Calculated properties

Au on Si's site next to interstitial Li in diamond cubic Si [Fd-3m] (charge +1, spin 3/2, about C3v symmetry, nucleus: Si with 4 Si at 2.34 to 2.35 Å, 6.08 Å from the atom with the most spin, mean of 3 alike) was studied in DD-PBE0 on HSE06 geometries (remark: the ground state is unsure), where its net spin on the atom (in its Voronoi cell) equals 0.031 electrons.
the reaction Co(acac)2* → Co(acac)* + acac* on Co/Si-terminated CoSi(100) precovered with 20.5 Co per nm² (1.56 nm² cell, acac: acetylacetonate) was studied in harmonic transition-state theory on r²SCAN+rVV10//rev-vdW-DF2 (remark: the same calculation in rev-vdW-DF2 missed its lab check on clean surfaces' barriers; the energy of spin polarization is rev-vdW-DF2's; only an estimate, as no saddle converged; the slab's lower magnetic state isn't used; may be too fast, as any rise to the separated fragments isn't counted; may be off by tenths of an eV, from the treatment of spin; may be bound too weakly, as this method favours another spin), where its log10 of the forward rate constant in s⁻¹ (200 °C) equals 3.2, its log10 of the forward rate constant in s⁻¹ (300 °C) equals 4.8 and its log10 of the forward rate constant in s⁻¹ (400 °C) equals 6.0.
Within HSE06 hybrid DFT, the Si–vacancy complex (Si_Hf–V_O) in zircon-type hafnium silicate (charge -1, spin 1/2, about C1 symmetry, nucleus: Hf with 7 O at 2.06 to 2.32 Å, 3.92 Å from the atom with the most spin) is found to have a net spin on the atom (in its Voronoi cell) of 0.012 electrons and a net d spin on the atom (in its PAW sphere) of 0.009 electrons.
gaseous HfClBr (name: bromochlorohafnium) was studied in binary-encounter-Bethe (BEB) theory on G0W0 levels//ωB97X-D3(BJ) (remark: not checked against measurements; spin-contaminated), where its total electron-impact ionization cross section at 8 eV equals 0.0304 Å², its total electron-impact ionization cross section at 10 eV equals 0.648 Å², its total electron-impact ionization cross section at 12 eV equals 1.41 Å², its total electron-impact ionization cross section at 15 eV equals 3.75 Å², its total electron-impact ionization cross section at 20 eV equals 7.04 Å² and its total electron-impact ionization cross section at 30 eV equals 10.7 Å².